Calculated properties

compound	case	theory	remark	C_Q(¹¹⁵In) [MHz]
a-InGaZnO$_4$	In atom (bonded to 6 O; 3.98 Å from the defect) at an O vacancy holding one H (charge -1; as H on metal; the missing O was bonded to 2 Ga and 1 Zn; nearest metals Ga at 1.9 Å, Zn at 2.1 Å, Ga at 2.7 Å, Ga at 3.1 Å and Zn at 3.4 Å)	LAK on r²SCAN geometries	such values missed their lab check, which had only other elements; a learned potential made the glass; it may ionize in a larger cell; metals trap two of the electrons, and in HSE06 such forms are almost never as stable as charge +1	152